Relaxed structures from a DFT study of interstitial Co at the 90° Shockley partial in Si (Fd-3m)

They can include metastable forms and reference structures, such as a clean host or a free molecule. Learned potentials proposed many of the starting structures, and made any amorphous part.

The defect in the dipole's cell (CoSi576, net moment 1 μB), relaxed in r2SCAN:
577
Lattice="18.8433 -18.9121 -0.0004 21.0148 18.9121 -0.0003 0 0 15.3992" pbc="T T T"
Si 16.453 -12.997 0.03
Si 23.08 -12.995 0.041
Si 18.669 -12.209 0.031
Si 25.254 -12.16 0.042
Si 11.931 -9.856 0.026
Si 25.226 -9.826 0.001
Si 9.712 -5.791 0.044
Si 32.948 6.656 0.036
Si 26.254 9.066 0.016
Si 28.493 9.866 0.042
Si 15.174 12.166 0.028
Si 21.762 12.207 0.022
Si 17.35 12.992 0.022
Si 23.975 12.999 0.036
Si 21 -16.156 0.073
Si 16.55 -15.357 0.057
Si 7.479 -6.65 0.051
Si 9.704 -3.374 0.064
Si 31.78 -2.878 0.127
Si 5.075 -2.746 0.089
Si 37.945 -0.4 0.109
Si 2.473 0.398 0.124
Si 35.686 0.396 0.108
Si 35.351 2.753 0.06
Si 8.648 2.899 0.129
Si 30.721 3.384 0.082
Si 4.335 3.564 0.088
Si 30.713 5.8 0.054
Si 17.257 15.344 0.054
Si 23.88 15.359 0.065
Si 19.431 16.155 0.062
Si 4.736 -0.392 0.222
Si 31.333 -0.6 0.545
Si 9.099 0.621 0.526
Si 11.363 0.629 1.427
Si 29.093 -0.602 1.558
Si 15.739 -0.401 1.711
Si 13.152 -3.478 1.829
Si 15.452 -2.747 1.833
Si 22.435 -0.391 1.814
Si 17.998 0.39 1.79
Si 24.71 0.397 1.793
Si 18.278 2.738 1.837
Si 11.775 2.912 1.791
Si 13.989 3.597 1.815
Si 15.299 -9.841 1.925
Si 21.952 -9.844 1.925
Si 28.523 -9.794 1.884
Si 17.531 -9.058 1.919
Si 24.148 -9.035 1.922
Si 30.745 -6.779 1.891
Si 17.565 -6.695 1.885
Si 24.174 -6.691 1.892
Si 13.089 -5.859 1.881
Si 19.799 -5.904 1.885
Si 26.379 -5.918 1.877
Si 26.45 -3.579 1.856
Si 19.907 -3.545 1.853
Si 28.668 -2.889 1.857
Si 22.144 -2.738 1.858
Si 24.978 2.747 1.864
Si 20.512 3.543 1.858
Si 27.28 3.477 1.878
Si 14.051 5.937 1.857
Si 20.628 5.9 1.882
Si 27.34 5.861 1.909
Si 16.259 6.699 1.875
Si 22.857 6.701 1.898
Si 9.686 6.801 1.872
Si 16.285 9.043 1.908
Si 22.899 9.063 1.922
Si 11.907 9.815 1.886
Si 18.484 9.842 1.913
Si 25.128 9.856 1.937
Si 18.456 12.195 1.938
Si 17.703 -16.143 1.986
Si 19.897 -15.349 1.996
Si 13.097 -13.017 1.964
Si 19.791 -12.994 1.961
Si 15.324 -12.212 1.953
Si 21.988 -12.198 1.962
Si 10.818 -9.029 1.955
Si 10.832 -6.624 1.958
Si 32.931 -5.988 1.963
Si 6.321 -5.878 1.975
Si 32.886 -3.66 2.018
Si 6.252 -3.508 2.006
Si 35.016 -2.77 1.988
Si 8.474 -2.648 2.022
Si 39.064 0.412 2.007
Si 31.973 2.655 2.028
Si 5.435 2.769 2.026
Si 34.189 3.525 1.985
Si 7.564 3.662 2.04
Si 7.507 5.994 1.974
Si 29.598 6.629 1.971
Si 29.612 9.035 1.963
Si 25.111 12.224 1.96
Si 20.652 12.995 1.951
Si 20.556 15.35 1.977
Si 22.749 16.149 1.995
Si 1.443 -0.401 2.052
Si 34.673 -0.416 2.075
Si 5.808 0.422 2.178
Si 8.088 -0.31 2.377
Si 32.416 0.322 2.369
Si 12.371 -0.306 3.426
Si 28.141 0.302 3.623
Si 14.662 0.402 3.607
Si 12.028 -2.649 3.744
Si 19.092 -0.405 3.715
Si 25.815 -0.396 3.7
Si 21.352 0.401 3.736
Si 14.992 2.746 3.732
Si 10.771 3.761 3.741
Si 18.647 -9.84 3.849
Si 14.175 -9.051 3.847
Si 20.862 -9.046 3.847
Si 27.431 -9.036 3.812
Si 14.203 -6.67 3.81
Si 20.896 -6.688 3.814
Si 27.442 -6.714 3.805
Si 29.659 -6.021 3.807
Si 16.458 -5.906 3.804
Si 23.112 -5.883 3.814
Si 29.696 -3.71 3.808
Si 16.557 -3.543 3.764
Si 23.219 -3.526 3.784
Si 18.819 -2.755 3.773
Si 25.444 -2.733 3.775
Si 28.417 2.661 3.801
Si 21.608 2.754 3.775
Si 17.214 3.536 3.762
Si 23.867 3.544 3.786
Si 17.321 5.892 3.797
Si 23.968 5.908 3.815
Si 10.779 6.067 3.785
Si 12.998 6.745 3.788
Si 19.538 6.688 3.807
Si 26.22 6.683 3.826
Si 19.578 9.043 3.832
Si 13.005 9.068 3.812
Si 15.207 9.829 3.84
Si 21.79 9.846 3.849
Si 21.01 -16.15 3.932
Si 16.574 -15.343 3.911
Si 16.468 -12.985 3.883
Si 23.087 -12.988 3.895
Si 18.681 -12.199 3.882
Si 25.26 -12.152 3.894
Si 11.936 -9.851 3.878
Si 25.234 -9.817 3.852
Si 7.476 -6.647 3.894
Si 9.71 -5.788 3.893
Si 9.7 -3.372 3.914
Si 5.079 -2.745 3.943
Si 38.042 -0.397 3.937
Si 35.825 0.42 3.909
Si 35.384 2.762 3.908
Si 30.752 3.375 3.93
Si 4.342 3.571 3.943
Si 30.728 5.796 3.902
Si 32.959 6.662 3.89
Si 26.255 9.063 3.854
Si 28.492 9.87 3.878
Si 15.189 12.161 3.878
Si 21.766 12.205 3.873
Si 17.366 12.984 3.867
Si 23.978 12.999 3.888
Si 17.283 15.333 3.895
Si 23.886 15.357 3.918
Si 19.455 16.151 3.905
Si 31.845 -2.892 3.967
Si 2.51 0.407 3.991
Si 8.644 2.9 3.979
Si 4.758 -0.389 4.083
Si 31.495 -0.61 4.395
Si 9.086 0.62 4.376
Si 11.354 0.627 5.277
Si 29.307 -0.611 5.448
Si 15.743 -0.4 5.554
Si 18.005 0.39 5.625
Si 24.714 0.4 5.635
Si 11.771 2.908 5.64
Si 28.528 -9.785 5.734
Si 30.761 -6.763 5.735
Si 17.568 -6.693 5.734
Si 24.181 -6.686 5.744
Si 13.089 -5.858 5.73
Si 19.801 -5.901 5.734
Si 26.388 -5.905 5.727
Si 26.455 -3.567 5.709
Si 13.152 -3.477 5.678
Si 19.911 -3.542 5.701
Si 28.67 -2.873 5.713
Si 15.451 -2.746 5.68
Si 22.15 -2.735 5.704
Si 22.439 -0.387 5.658
Si 18.283 2.739 5.682
Si 24.972 2.751 5.705
Si 20.519 3.544 5.7
Si 27.262 3.498 5.707
Si 13.986 3.593 5.664
Si 14.052 5.931 5.705
Si 20.63 5.902 5.73
Si 27.33 5.875 5.746
Si 16.258 6.698 5.727
Si 22.862 6.697 5.742
Si 9.689 6.808 5.723
Si 11.91 9.826 5.738
Si 17.699 -16.146 5.848
Si 13.11 -13.014 5.815
Si 19.79 -12.993 5.816
Si 15.332 -12.206 5.805
Si 21.988 -12.195 5.815
Si 15.303 -9.838 5.776
Si 21.955 -9.841 5.777
Si 17.534 -9.055 5.77
Si 10.816 -9.027 5.803
Si 24.152 -9.03 5.773
Si 10.831 -6.622 5.807
Si 32.952 -5.99 5.816
Si 6.322 -5.883 5.826
Si 35.052 -2.773 5.822
Si 34.851 -0.399 5.84
Si 34.214 3.528 5.839
Si 7.511 5.999 5.825
Si 29.583 6.655 5.793
Si 16.286 9.041 5.762
Si 22.901 9.059 5.77
Si 29.605 9.051 5.8
Si 18.489 9.829 5.759
Si 25.131 9.848 5.784
Si 18.466 12.175 5.78
Si 25.112 12.219 5.811
Si 20.656 12.991 5.802
Si 20.564 15.346 5.828
Si 22.755 16.149 5.847
Si 19.895 -15.348 5.854
Si 32.92 -3.664 5.868
Si 6.251 -3.511 5.86
Si 8.471 -2.649 5.875
Si 1.461 -0.399 5.909
Si 39.089 0.414 5.867
Si 32.005 2.67 5.884
Si 5.44 2.771 5.88
Si 7.568 3.665 5.893
Si 5.808 0.424 6.045
Si 8.087 -0.311 6.237
Si 32.651 0.371 6.16
Si 12.374 -0.306 7.273
Si 28.09 0.337 7.439
Si 25.792 -0.398 7.55
Si 14.668 0.401 7.453
Si 16.554 -3.545 7.612
Si 23.214 -3.529 7.634
Si 18.815 -2.757 7.618
Si 25.438 -2.734 7.626
Si 12.029 -2.649 7.594
Co 29.73 -1.428 7.602
Si 19.08 -0.405 7.557
Si 21.333 0.403 7.57
Si 14.995 2.745 7.58
Si 28.387 2.684 7.618
Si 21.604 2.754 7.622
Si 17.218 3.534 7.609
Si 23.864 3.546 7.631
Si 10.773 3.759 7.591
Si 17.324 5.89 7.647
Si 10.78 6.064 7.634
Si 13 6.739 7.635
Si 16.453 -13.002 7.737
Si 23.09 -12.985 7.746
Si 18.669 -12.209 7.736
Si 25.264 -12.144 7.744
Si 11.931 -9.854 7.726
Si 18.64 -9.849 7.7
Si 25.242 -9.805 7.702
Si 14.169 -9.056 7.696
Si 20.856 -9.051 7.697
Si 27.443 -9.018 7.663
Si 7.477 -6.652 7.747
Si 14.201 -6.674 7.66
Si 20.891 -6.693 7.664
Si 27.455 -6.685 7.659
Si 29.694 -6.021 7.672
Si 16.454 -5.909 7.653
Si 23.107 -5.885 7.662
Si 9.709 -5.789 7.744
Si 29.674 -3.706 7.69
Si 30.684 3.442 7.719
Si 30.7 5.837 7.718
Si 23.968 5.909 7.664
Si 19.54 6.69 7.658
Si 26.22 6.68 7.678
Si 32.943 6.658 7.729
Si 19.577 9.046 7.688
Si 13.007 9.059 7.657
Si 26.254 9.06 7.706
Si 15.206 9.828 7.695
Si 21.791 9.844 7.699
Si 28.493 9.863 7.73
Si 15.185 12.161 7.743
Si 21.764 12.203 7.727
Si 17.375 12.952 7.707
Si 23.976 12.997 7.74
Si 17.299 15.287 7.72
Si 21.01 -16.152 7.787
Si 16.548 -15.362 7.773
Si 9.7 -3.373 7.765
Si 31.881 -2.804 7.781
Si 5.075 -2.748 7.798
Si 38.07 -0.406 7.797
Si 35.86 0.382 7.771
Si 35.356 2.717 7.776
Si 8.647 2.898 7.83
Si 4.343 3.572 7.795
Si 23.881 15.356 7.774
Si 19.458 16.141 7.758
Si 4.743 -0.392 7.947
Si 2.487 0.402 7.867
Si 9.093 0.619 8.228
Si 32.443 -0.576 8.322
Si 11.361 0.627 9.128
Si 15.744 -0.401 9.403
Si 19.896 -3.553 9.548
Si 13.152 -3.478 9.527
Si 15.452 -2.747 9.53
Si 22.131 -2.743 9.55
Si 34.615 -0.598 9.481
Si 22.396 -0.392 9.494
Si 28.883 -0.368 9.523
Si 18.005 0.389 9.475
Si 24.651 0.403 9.462
Si 18.283 2.738 9.532
Si 11.775 2.909 9.49
Si 20.518 3.543 9.549
Si 13.99 3.593 9.514
Si 15.273 -9.878 9.624
Si 21.955 -9.841 9.625
Si 28.522 -9.797 9.582
Si 17.51 -9.081 9.618
Si 24.153 -9.024 9.622
Si 30.75 -6.801 9.603
Si 17.552 -6.712 9.583
Si 24.184 -6.676 9.59
Si 13.088 -5.859 9.58
Si 19.787 -5.914 9.581
Si 26.392 -5.884 9.581
Si 26.476 -3.535 9.557
Si 35.049 -2.887 9.646
Si 28.685 -2.77 9.586
Si 24.959 2.749 9.555
Si 27.256 3.487 9.561
Si 14.054 5.932 9.555
Si 20.631 5.901 9.58
Si 27.328 5.867 9.601
Si 16.261 6.696 9.577
Si 22.862 6.697 9.593
Si 9.685 6.799 9.57
Si 16.286 9.04 9.615
Si 22.901 9.059 9.622
Si 11.906 9.797 9.583
Si 18.485 9.839 9.618
Si 25.131 9.848 9.634
Si 18.455 12.19 9.649
Si 17.693 -16.156 9.697
Si 19.89 -15.354 9.703
Si 19.787 -12.998 9.664
Si 15.273 -12.263 9.65
Si 21.986 -12.197 9.664
Si 10.814 -9.03 9.652
Si 10.83 -6.625 9.656
Si 32.922 -5.993 9.677
Si 6.323 -5.885 9.677
Si 32.861 -3.663 9.729
Si 6.252 -3.513 9.711
Si 8.473 -2.65 9.725
Si 31.715 2.682 9.715
Si 5.439 2.768 9.73
Si 34.065 3.399 9.673
Si 7.567 3.661 9.742
Si 34.047 5.811 9.655
Si 7.508 5.992 9.674
Si 29.585 6.637 9.658
Si 29.605 9.039 9.657
Si 25.112 12.218 9.662
Si 20.651 12.99 9.658
Si 20.549 15.343 9.688
Si 22.742 16.146 9.706
Si 1.42 -0.406 9.79
Si 39.025 0.396 9.765
Si 5.811 0.421 9.896
Si 31.082 0.399 9.94
Si 8.091 -0.312 10.086
Si 12.378 -0.307 11.124
Si 14.672 0.401 11.304
Si 12.031 -2.649 11.444
Si 19.076 -0.407 11.41
Si 25.58 -0.401 11.438
Si 21.328 0.403 11.429
Si 27.789 0.366 11.42
Si 14.997 2.745 11.432
Si 10.774 3.759 11.44
Si 18.628 -9.863 11.546
Si 25.228 -9.823 11.55
Si 14.164 -9.062 11.544
Si 20.844 -9.064 11.543
Si 27.425 -9.045 11.509
Si 14.198 -6.678 11.508
Si 20.878 -6.705 11.51
Si 27.429 -6.724 11.502
Si 29.644 -6.04 11.501
Si 16.452 -5.912 11.502
Si 23.092 -5.899 11.51
Si 29.664 -3.732 11.487
Si 16.553 -3.547 11.461
Si 23.187 -3.546 11.481
Si 18.814 -2.759 11.469
Si 25.403 -2.754 11.476
Si 28.309 2.694 11.533
Si 21.602 2.753 11.474
Si 17.22 3.532 11.46
Si 23.86 3.547 11.486
Si 17.325 5.888 11.498
Si 23.967 5.909 11.516
Si 10.78 6.064 11.483
Si 12.999 6.736 11.486
Si 19.541 6.688 11.509
Si 26.219 6.681 11.531
Si 19.577 9.045 11.54
Si 13.004 9.056 11.511
Si 15.201 9.827 11.544
Si 21.007 -16.156 11.634
Si 16.505 -15.391 11.598
Si 16.428 -13.025 11.577
Si 23.084 -12.993 11.594
Si 18.649 -12.226 11.578
Si 25.256 -12.157 11.592
Si 11.926 -9.865 11.572
Si 7.479 -6.654 11.597
Si 9.711 -5.79 11.593
Si 9.703 -3.374 11.614
Si 5.075 -2.75 11.647
Si 37.82 -0.421 11.615
Si 35.468 0.321 11.556
Si 35.292 2.7 11.587
Si 4.34 3.567 11.644
Si 30.681 5.829 11.618
Si 32.931 6.643 11.584
Si 26.254 9.06 11.557
Si 21.791 9.843 11.551
Si 28.493 9.86 11.584
Si 15.174 12.16 11.593
Si 21.763 12.203 11.58
Si 17.351 12.974 11.582
Si 23.976 12.994 11.591
Si 17.254 15.319 11.619
Si 23.881 15.353 11.623
Si 19.418 16.151 11.606
Si 31.781 -2.85 11.671
Si 2.492 0.4 11.714
Si 8.648 2.897 11.679
Si 30.639 3.432 11.664
Si 4.748 -0.394 11.796
Si 31.171 -0.603 12.101
Si 9.098 0.619 12.076
Si 11.364 0.628 12.977
Si 28.977 -0.65 13.124
Si 15.747 -0.401 13.257
Si 18.008 0.388 13.332
Si 11.775 2.91 13.34
Si 28.522 -9.794 13.431
Si 30.737 -6.782 13.434
Si 17.559 -6.702 13.432
Si 24.155 -6.708 13.44
Si 13.089 -5.861 13.429
Si 19.792 -5.91 13.433
Si 26.359 -5.943 13.426
Si 19.897 -3.551 13.402
Si 26.409 -3.611 13.404
Si 13.154 -3.479 13.377
Si 28.617 -2.937 13.397
Si 15.453 -2.747 13.38
Si 22.131 -2.744 13.407
Si 22.357 -0.39 13.378
Si 24.586 0.419 13.376
Si 18.284 2.737 13.384
Si 24.935 2.761 13.426
Si 20.52 3.541 13.404
Si 13.99 3.593 13.365
Si 14.053 5.932 13.407
Si 20.631 5.9 13.432
Si 16.26 6.695 13.426
Si 22.863 6.695 13.446
Si 9.687 6.801 13.42
Si 11.905 9.813 13.432
Si 17.667 -16.161 13.528
Si 19.87 -15.364 13.542
Si 13.083 -13.032 13.509
Si 19.773 -13.008 13.508
Si 15.309 -12.224 13.5
Si 21.973 -12.21 13.51
Si 15.291 -9.851 13.472
Si 21.94 -9.856 13.473
Si 17.523 -9.066 13.467
Si 10.815 -9.032 13.503
Si 24.136 -9.049 13.471
Si 10.832 -6.626 13.506
Si 32.914 -5.975 13.515
Si 6.325 -5.887 13.527
Si 34.987 -2.771 13.542
Si 38.945 0.385 13.543
Si 27.224 3.519 13.455
Si 34.162 3.505 13.527
Si 27.317 5.889 13.47
Si 7.509 5.994 13.523
Si 29.576 6.652 13.534
Si 16.285 9.038 13.462
Si 29.603 9.048 13.518
Si 22.902 9.057 13.473
Si 18.483 9.838 13.468
Si 25.132 9.846 13.487
Si 18.452 12.189 13.499
Si 25.114 12.216 13.511
Si 20.643 12.999 13.503
Si 20.539 15.357 13.53
Si 22.735 16.15 13.545
Si 32.853 -3.639 13.58
Si 6.254 -3.515 13.558
Si 8.475 -2.65 13.574
Si 1.37 -0.407 13.594
Si 34.562 -0.429 13.624
Si 31.93 2.674 13.574
Si 5.442 2.768 13.577
Si 7.569 3.662 13.59
Si 5.821 0.423 13.739
Si 8.097 -0.312 13.934
Si 32.286 0.334 13.905
Si 12.378 -0.307 14.974
Si 28.033 0.31 15.11
Si 25.74 -0.4 15.229
Si 14.671 0.401 15.155
Si 29.65 -3.748 15.343
Si 16.553 -3.546 15.314
Si 23.204 -3.536 15.335
Si 18.814 -2.758 15.324
Si 25.425 -2.746 15.325
Si 12.031 -2.649 15.293
Si 19.069 -0.406 15.277
Si 21.316 0.404 15.309
Si 14.995 2.746 15.282
Si 28.387 2.661 15.338
Si 21.596 2.754 15.335
Si 17.218 3.532 15.311
Si 10.773 3.76 15.291
Si 17.324 5.888 15.347
Si 10.78 6.066 15.334
Si 12.998 6.743 15.335
Si 18.639 -9.848 15.397
Si 14.171 -9.056 15.395
Si 20.853 -9.054 15.395
Si 27.423 -9.05 15.361
Si 14.201 -6.674 15.359
Si 20.886 -6.696 15.363
Si 27.428 -6.73 15.353
Si 29.648 -6.052 15.356
Si 16.456 -5.909 15.353
Si 23.101 -5.892 15.362
Si 23.853 3.552 15.356
Si 23.964 5.913 15.376
Si 19.539 6.688 15.359
Si 26.215 6.689 15.397
Si 19.577 9.045 15.387
Si 13.002 9.064 15.358
Si 15.202 9.832 15.387
Si 21.789 9.846 15.397
